Computed values

PET-OMAD-S (machine-learned potential) run on ordered KSbS0.5TeSe0.5 [P1, triclinic] finished: lowest optical phonon frequency at Γ (imaginary shown as negative) = 31.35 1/cm
GFN1-xTB (tight binding) run on NaAg4Br5 [I4/mmm, tetragonal], biaxial ε_∥ = +0.8%, (001) plane finished: lowest optical phonon frequency at Γ (imaginary shown as negative) = 15.48 1/cm
SOGGA run on ZrPtGa [P63/mmc, hexagonal], under uniaxial strain of +1.5% in the [11-20] direction finished: lowest optical phonon frequency at Γ (imaginary shown as negative) = 72.74 1/cm
r2SCAN run on HgBe4S5 [I-4m2, tetragonal] finished: lowest optical phonon frequency at Γ (imaginary shown as negative) = 27.78 1/cm, orientationally averaged electronic relative permittivity ε_r,∞ = 5.658, mean long-wavelength refractive index = 2.379, signed birefringence (n_ε − n_ω) = 0.056
r2SCAN run on CaMg2Pt3 [P4/mmm] finished: lowest optical phonon frequency at Γ (imaginary shown as negative) = 62.75 1/cm
HISS+SOC run on gamma′-Pt3Al, biaxial ε_∥ = +1.6%, (110) plane finished: lowest optical phonon frequency at Γ (imaginary shown as negative) = 103.5 1/cm
PBEsol run on Li2ZnGeTe4 [I-4, tetragonal] finished: lowest optical phonon frequency at Γ (imaginary shown as negative) = 36.13 1/cm
PBEsol run on Sr2OPo [P4/nmm, tetragonal] finished: lowest optical phonon frequency at Γ (imaginary shown as negative) = 38.97 1/cm, orientationally averaged electronic relative permittivity ε_r,∞ = 6.081, mean long-wavelength refractive index = 2.466
BEEF-vdW run on Y2PtAl3 [R-3m, rhombohedral] finished: lowest optical phonon frequency at Γ (imaginary shown as negative) = 93.98 1/cm
r2SCAN run on BaLa2TiO6 [R3] finished: lowest optical phonon frequency at Γ (imaginary shown as negative) = 80.48 1/cm, orientationally averaged electronic relative permittivity ε_r,∞ = 4.470, mean long-wavelength refractive index = 2.114, signed birefringence (n_ε − n_ω) = -0.092
MEAM (force field) run on dhcp Pd, under uniaxial strain of +0.8% in the [11-20] direction finished: lowest optical phonon frequency at Γ (imaginary shown as negative) = 62.25 1/cm
PBEsol run on Ca2PtAuP2 [P-6m2, hexagonal] finished: lowest optical phonon frequency at Γ (imaginary shown as negative) = 57.09 1/cm
PBEsol run on ordered LiBa0.5Sr0.5Sb [P-3m1, trigonal] finished: lowest optical phonon frequency at Γ (imaginary shown as negative) = 65.83 1/cm
Stillinger-Weber (force field) run on ordered Hg0.25Zn0.75Te [P-43m, cubic] finished: lowest optical phonon frequency at Γ (imaginary shown as negative) = 65.76 1/cm
HSEsol+SOC run on NiSi [P4/nmm, tetragonal], constrained to the PdSi lattice finished: lowest optical phonon frequency at Γ (imaginary shown as negative) = 132.4 1/cm
HSE06 run on Ca4Fe [Pm-3m, cubic] finished: lowest optical phonon frequency at Γ (imaginary shown as negative) = 49.47 1/cm